Hf2PtSSe3Te2 (space group Cm, no. 8) by rVV10 => cell volume per atom 25.9 Å³ per atom
Cd5HgS2Te4 (space group P3m1) by WC (remark: doubtful: it includes the strain energy of another functional's geometry) => formation energy from the elements -0.38 eV atom⁻¹
InGaSbN (space group P4/nmm) by DFT-r2SCAN => density of states within about 0.2 eV of the Fermi energy 0.223 states/eV per atom
C2Hf4SZn (space group P-6m2, no. 187) by DFT-PBEsol => cell volume per atom 15.3 Å³ per atom